Calculated properties

When a neutral Al vacancy in Y4Zn3Al in Pmmm (32-atom cell, from the pure elements) is calculated with DFT-r2SCAN, the formation energy is 1.60 eV. When a neutral palladium vacancy in tetragonal intermetallic MgPd₂Cu in P4/mmm, tetragonal (relative to the pure elements, supercell of 32 atoms) is calculated with r2SCAN+SOC (remark: doubtful: it includes the strain energy of another functional's geometry), the formation energy is 1.53 eV. We ran DFT-HSE06 on neutral hydrogen at an interstitial site in hexagonal intermetallic CaY₂Ag₆ in P6/mmm, hexagonal (relative to the pure elements, supercell of 27 atoms) (remark: doubtful: it includes the strain energy of another functional's geometry) and found that its formation energy is -0.15 eV. When a neutral Ca vacancy in Ca2MgPt4Ge3 in C222 (30-atom cell, from the pure elements) is calculated with DFT-PBEsol, the formation energy is 3.26 eV. When a neutral indium vacancy (10-fold site) in tetragonal intermetallic CaPd₂In₇ in I4/mmm, tetragonal (relative to the pure elements, supercell of 30 atoms) is calculated with vdW-DF-cx (remark: doubtful: it includes the strain energy of another functional's geometry), the formation energy is 2.07 eV. We ran SevenNet-l3i5+D3(BJ) (machine-learned potential) on a neutral indium vacancy (site 2 of 2) in monoclinic Al3 As6 B1 In2 in Cm, monoclinic (relative to the pure elements, supercell of 36 atoms) and found that its formation energy is 1.10 eV. When a neutral tin vacancy in rhombohedral rubidium tin oxide Rb₂Sn₂O₃ in R-3m, rhombohedral (relative to the pure elements, supercell of 28 atoms) is calculated with DFT (LDA) (remark: doubtful: it includes the strain energy of another functional's geometry), the formation energy is 4.55 eV. When a neutral O vacancy (4-fold site) in CdVO3 in Pnma (40-atom cell, from the pure elements) is calculated with r2SCAN+D3(BJ) (remark: doubtful: it includes the strain energy of another functional's geometry), the formation energy is 4.21 eV. When neutral copper at an interstitial site in orthorhombic As5 Ga6 In1 P2 in Imm2, orthorhombic (relative to the pure elements, supercell of 28 atoms) is calculated with DFT-r2SCAN, the formation energy is 2.22 eV. When neutral magnesium on the gold site in rhombohedral intermetallic BaMgAuZn in R3m, rhombohedral (relative to the pure elements, supercell of 32 atoms) is calculated with r2SCAN-L (remark: doubtful: it includes the strain energy of another functional's geometry), the formation energy is 1.61 eV. We ran DFT-PBEsol on the neutral thallium self-interstitial in trigonal rubidium mercury thallium chloride RbHgTlCl₆ in P312, trigonal (relative to the pure elements, supercell of 27 atoms) and found that its formation energy is -0.28 eV. We ran DFT-HSE06 on neutral nickel on the antimony site in trigonal zirconium titanium nickel antimonide Zr₃Ti₃NiSb₂ in P31m, trigonal (relative to the pure elements, supercell of 27 atoms) (remark: doubtful: it includes the strain energy of another functional's geometry) and found that its formation energy is 2.55 eV. We ran r2SCAN+SOC on neutral gold on the hafnium site (10-fold site) in tetragonal intermetallic Hf₃Au₅ in P4/mmm, tetragonal (gold-rich, 32 atoms/cell) (remark: doubtful: it includes the strain energy of another functional's geometry) and found that its formation energy is 0.02 eV. When neutral molybdenum on the vanadium site in rhombohedral intermetallic V₃Mo₄ in R-3, rhombohedral (molybdenum-rich, 28 atoms/cell) is calculated with DFT-HSE06 (remark: doubtful: it includes the strain energy of another functional's geometry), the formation energy is -0.36 eV. When a neutral germanium vacancy (3-fold site) in monoclinic strontium palladium germanide Sr₂PdGe₂ in C2/m, monoclinic (relative to the pure elements, supercell of 30 atoms) is calculated with r2SCAN+D3(BJ)-ATM (remark: doubtful: it includes the strain energy of another functional's geometry), the formation energy is 1.84 eV. We ran PET-OMAD-S (machine-learned potential) on a neutral As vacancy (next to 2 Ca, 1 Hf and 3 Y) in CaY2HfAs4 in P2/m (32-atom cell, from the pure elements) and found that its formation energy is 2.65 eV.